nickel monoaluminide (Pm-3m), randomly placed Rh atoms on Ni sites, concentration 6% on the nickel sublattice, 2.8 per 100 sites overall / DFT-PBEsol / minimum Rh–Rh nearest-neighbor distance 2.89 angstrom / d_min(Rh–Ni) 2.83 angstrom / d_min(Rh–Al) 2.50 angstrom / minimum Ni–Ni nearest-neighbor distance 2.83 angstrom / d_min(Ni–Al) 2.44 angstrom / minimum Al–Al nearest-neighbor distance 2.79 angstrom